PdPtBi2 (P-3m1) by r2SCAN → modulus of elasticity in shear 28 GPa, Young's modulus (Y) 77 GPa
SrCo2Ga3 (Cmcm) by r2SCAN → formation energy from the elements -0.33 eV atom⁻¹
La₃CrSi₆O₁₈ (P312) by r2SCAN → formation energy from the elements -3.15 eV atom⁻¹
beta′-AgZn by revTPSS → formation energy from the elements -0.07 eV atom⁻¹; vs lab value: formation enthalpy -6.27 kJ/mol (β-brass (B2), 298 K)
BiBr₂F (Immm) by r2SCAN+D4 → density 5.35 g cm⁻³, decomposition energy (negative if stable) 51 meV per atom
ZnBe₂Se₃ (Fdd2) by G0W0@r2SCAN (with r2SCAN's spin-orbit coupling added) → calculated E_g^dir (G0W0+SOC) 4.02 eV, calculated ΔE_g (direct minus fundamental, SOC-corrected G0W0) 0.00 eV
TaPdPt₂ (Pmmn) by r2SCAN+rVV10 → calculated band gap E_g 0.00 eV
CaGaP (Pnma), (101) slab by r2SCAN → surface energy σ 0.80 J m⁻²
Sr₂ZnAsN (P4/mmm) by r2SCAN+rVV10 → formation energy from the elements -0.87 eV atom⁻¹
RuRh₇ (Fm3̄m) by r2SCAN → density 12.46 g cm⁻³, decomposition energy (negative if stable) 23 meV per atom, cohesive energy E_c 5.53 eV atom⁻¹, N(E_F) 1.26 per eV per atom
La9Ni5O19 (Fmm2) by r2SCAN → modulus of elasticity in shear 59 GPa, Young's modulus (Y) 155 GPa
Ni₁₅Zn₄Ge (P4/mmm) by r2SCAN → modulus of elasticity in shear 81 GPa, Young's modulus (Y) 214 GPa